Simulation summary

Within r²SCAN, AgAlS2 (space group R-3m) (+2% biaxial strain in the (0001) plane, other dimensions held) is found to have a mean distance to the nearest neighbour of 2.384 Å, a shortest distance from Al to its first shell of neighbours of 2.435 Å and a longest distance from Al to its first shell of neighbours of 2.435 Å.

Nb$_2$B$_3$ (space group Imm2) (lattice parameters set to W$_2$B$_3$ values) was studied in r²SCAN, where its mean distance to the nearest neighbour equals 1.961 Å and its mean distance from the Nb site to its first shell of neighbours equals 2.327 Å.

Within r2SCAN+D3(BJ), Nb3SeTe8 (space group C2/m) (+1.12% shear strain between [100] and [010]) is found to have a mean distance to the nearest neighbour of 2.765 Å, a shortest distance from Te to its first shell of neighbours of 2.736 Å and a longest distance from Te to its first shell of neighbours of 2.969 Å.

VWIrPt (space group Pmmm) (lattice parameters set to VWIrNi values) was studied in r²SCAN, where its mean distance to the nearest neighbour equals 2.632 Å and its mean distance from the Pt site to its 12 nearest neighbours equals 2.660 Å.

La$_2$CuAu (space group R-3m) (lattice parameters set to La$_2$PtAu values) was studied in r²SCAN, where its mean distance to the nearest neighbour equals 3.042 Å and its mean distance from the Cu site to its 6 nearest neighbours equals 3.023 Å.

Within r²SCAN, Ag$_2$PbSTe$_2$ (space group Cmc2$_1$) (lattice parameters set to Ag$_2$GeSTe$_2$ values) is found to have a mean distance to the nearest neighbour of 2.626 Å and a mean distance from the Pb site to its 4 nearest neighbours of 3.054 Å.

Within HSE, CaYAgSe$_3$ (space group Cmcm) (lattice parameters set to SrYAgSe$_3$ values) is found to have a mean distance to the nearest neighbour of 2.740 Å and a mean distance from the Ca site to its 6 nearest neighbours of 3.156 Å.

Ba$_2$Au$_2$CoO$_2$Se$_2$ (space group I4/mmm) (lattice parameters set to Ba$_2$Ag$_2$CoO$_2$Se$_2$ values) was studied in GGA-PBEsol, where its mean distance to the nearest neighbour equals 2.510 Å and its mean distance from the Au site to its 8 nearest neighbours equals 2.809 Å.

InGa$_3$PSb$_3$ (space group Amm2) (lattice parameters set to InGa$_3$PAs$_3$ values) was studied in r²SCAN, where its mean distance to the nearest neighbour equals 2.428 Å and its mean distance from the Sb site to its 4 nearest neighbours equals 2.545 Å.

Within GGA-PBEsol, TaZrMn$_4$ (space group F-43m) (lattice parameters set to HfZrMn$_4$ values) is found to have a mean distance to the nearest neighbour of 2.578 Å and a mean distance from the Ta site to its 16 nearest neighbours of 2.894 Å.

Within r²SCAN, V$_2$Ir$_3$Mg (space group P4/mmm) (lattice parameters set to V$_2$Ir$_3$Al values) is found to have a mean distance to the nearest neighbour of 2.585 Å and a mean distance from the Mg site to its 12 nearest neighbours of 2.743 Å.

InAlGe2 (space group P4/mmm) (on the lattice of InAlSn2) was studied in r²SCAN, where its mean distance to the nearest neighbour equals 2.952 Å and its mean distance from the Ge site to its 13 nearest neighbours equals 3.273 Å.

Zr$_3$Al (space group Pmmn) (lattice parameters set to Zr$_3$Sn values) was studied in r²SCAN, where its mean distance to the nearest neighbour equals 3.045 Å and its mean distance from the Al site to its 12 nearest neighbours equals 3.156 Å.

Nb$_4$Ni (space group C2/m) (lattice parameters set to Nb$_4$Pd values) was studied in r²SCAN, where its mean distance to the nearest neighbour equals 2.731 Å and its mean distance from the Ni site to its 14 nearest neighbours equals 2.997 Å.

Pb3Sn2Se4Te (space group R3m) was studied in r²SCAN (remark: doubtful), where its mean distance to the nearest neighbour equals 3.064 Å.

AgPbBr$_3$ (space group Pm) (under biaxial strain of +2.4% in the (001) plane, other dimensions fixed) was studied in r²SCAN, where its mean distance to the nearest neighbour equals 2.828 Å and its shortest distance from Br to its first shell of neighbours equals 2.673 Å.

Mg4TaNbN6 (space group Cm) (+2.4% biaxial strain in the (100) plane, other dimensions held) was studied in r²SCAN, where its mean distance to the nearest neighbour equals 1.995 Å, its shortest distance from Mg to its first shell of neighbours equals 2.109 Å and its longest distance from Mg to its first shell of neighbours equals 2.196 Å.

Within HSE, RhGaS (space group Pmn2$_1$) (uniaxial ε_[010] = +2%, ε$_⊥$ = 0) is found to have a mean distance to the nearest neighbour of 2.339 Å, a shortest distance from S to its first shell of neighbours of 2.280 Å and a longest distance from S to its first shell of neighbours of 2.514 Å.

Within HSE, BiNbO$_4$ (space group C2/c) (under biaxial strain of +2% in the (001) plane, other dimensions fixed) is found to have a mean distance to the nearest neighbour of 1.968 Å, a shortest distance from Bi to its first shell of neighbours of 2.410 Å and a longest distance from Bi to its first shell of neighbours of 2.590 Å.

Ru$_3$As$_2$ (space group P-3m1) (lattice parameters set to Ru$_3$P$_2$ values) was studied in r²SCAN, where its mean distance to the nearest neighbour equals 2.334 Å and its mean distance from the As site to its 7 nearest neighbours equals 2.401 Å.

Y2TeSe (space group P4mm) (on the lattice of In2TeSe) was studied in GGA-PBEsol, where its mean distance to the nearest neighbour equals 2.950 Å and its mean distance from the Y site to its 6 nearest neighbours equals 3.035 Å.

Within HSE, Ga6P2As3Sb (space group P-4m2) (+3% biaxial strain in the (001) plane, other dimensions held) is found to have a mean distance to the nearest neighbour of 2.494 Å, a shortest distance from Sb to its first shell of neighbours of 2.634 Å and a longest distance from Sb to its first shell of neighbours of 2.634 Å.

Within r²SCAN, InGa$_4$P$_4$Sb (space group R3m) (+6.75% [11-20]/[1-100] shear strain) is found to have a mean distance to the nearest neighbour of 2.389 Å, a shortest distance from Ga to its first shell of neighbours of 2.343 Å and a longest distance from Ga to its first shell of neighbours of 2.565 Å.

Within r²SCAN, Ta$_2$RuAl (space group Immm) (lattice parameters set to Mo$_2$RuAl values) is found to have a mean distance to the nearest neighbour of 2.615 Å and a mean distance from the Ta site to its 14 nearest neighbours of 2.843 Å.

AgLaZnIn2 (space group I4mm) (on the lattice of MgLaZnIn2) was studied in r²SCAN, where its mean distance to the nearest neighbour equals 2.825 Å and its mean distance from the Ag site to its first shell of neighbours equals 2.535 Å.

LaGe (space group Pnma) (lattice parameters set to ZrGe values) was studied in r²SCAN, where its mean distance to the nearest neighbour equals 2.591 Å and its mean distance from the La site to its 7 nearest neighbours equals 2.870 Å.

Within HSE, AgCd2AlTe4 (space group I-42m) (+3% biaxial strain in the (001) plane, other dimensions held) is found to have a mean distance to the nearest neighbour of 2.755 Å, a shortest distance from Cd to its first shell of neighbours of 2.892 Å and a longest distance from Cd to its first shell of neighbours of 2.892 Å.

Within r²SCAN, Ir$_3$CuAl$_4$ (space group P4/mmm) (lattice parameters set to Co$_3$CuAl$_4$ values) is found to have a mean distance to the nearest neighbour of 2.466 Å and a mean distance from the Ir site to its 8 nearest neighbours of 2.492 Å.

Within r²SCAN, Cd3SnTe4 (space group R-3m) (on the lattice of Pb3SnTe4) is found to have a mean distance to the nearest neighbour of 3.225 Å and a mean distance from the Cd site to its 6 nearest neighbours of 3.229 Å.

Within HSE, Rb2Cu2HfS4 (space group C222) (+3% uniaxial strain along [001], other dimensions held) is found to have a mean distance to the nearest neighbour of 2.649 Å, a shortest distance from Hf to its first shell of neighbours of 2.382 Å and a longest distance from Hf to its first shell of neighbours of 2.382 Å.

Within r²SCAN, SrGeAs$_2$O$_8$ (space group C2/m) (remark: doubtful: two programs disagree under PBEsol) is found to have a mean distance to the nearest neighbour of 1.770 Å.

V$_4$Cr (space group R-3m) (+1.5% [11-20]/[0001] shear strain) was studied in r²SCAN, where its mean distance to the nearest neighbour equals 2.504 Å, its shortest distance from V to its first shell of neighbours equals 2.489 Å and its longest distance from V to its first shell of neighbours equals 2.949 Å.